{"formula": "strontium indium germanide (Sr₂In₃Ge)", "sg": "No. 8", "xc": "DFT-r2SCAN", "imaginary dielectric function ε_2 (interband only) at 3 eV": 16, "imaginary dielectric function ε_2 (interband only) at 5 eV": 4.4}
{"formula": "platinum rhodium tin oxide (PtRhSnO₆)", "sg": "No. 102", "xc": "DFT-r2SCAN", "in-plane (ab) hole effective mass [m_e]": 6.1, "hole mass parallel to the c-axis [m_e]": 8.3}
{"formula": "Rb2B4O7", "sg": "P-1", "xc": "DFT-r2SCAN", "E_f [eV/atom]": -2.56}
{"formula": "La3Cu2Zn", "sg": "P4/mmm", "xc": "DFT-r2SCAN", "intensity reflection coefficient at 450 nm [%]": 56, "intensity reflection coefficient at 550 nm [%]": 57, "intensity reflection coefficient at 633 nm [%]": 55, "intensity reflection coefficient at 650 nm [%]": 55}